Simulation summary

| formula | case | method | remark | result |
|---|---|---|---|---|
| aminated monoclinic HfO₂(001) (bridging NH₂: 3.8 nm⁻², bridging OH: 3.8 nm⁻²) | F atom (bonded to 2 Hf of the surface) of reacted WF6 (split into F5H2NW (with NH2 from the slab, on Hf and O) and F (on Hf)), areal coverage of 0.95 per square nanometer | r²SCAN+rVV10 | the surface is metastable, as it has a lower form; other products may be lower | shortest F–Hf_surf bond distance 2.08 Å; distance from F to the farthest surface Hf atom bonded to it 2.13 Å; height above the topmost non-hydrogen atom of the adsorbate-free surface -0.3 Å |
| a-SiO₂ with 4.1 F atoms/nm² | etch step (*O)2SiF2 + H2O(g) → (*O)SiF2(OH) + *OH (H2O breaking the Si-O back bond; once the site has reacted with 1 HF), Si site with initial bond lengths Si-F 1.56, 1.57 Å and Si-O 1.60, 1.60 Å, breaking the 1.60 Å bond, 1.45 nm² cell | transition-state theory on RPBE//r²SCAN+rVV10 | r2SCAN+rVV10 missed its lab check on barriers; one patch of a glass that a learned potential made; one site of one small amorphous model; the surface is metastable, as it has a lower form | log base 10 of the number of barrier crossings per second per open site from the gas at 25 °C and 1 Torr -16.3; log base 10 of the number of barrier crossings per second per open site from the gas at 250 °C and 1 Torr -8.5; log base 10 of the number of barrier crossings per second per open site from the gas at 600 °C and 1 Torr -4.2 |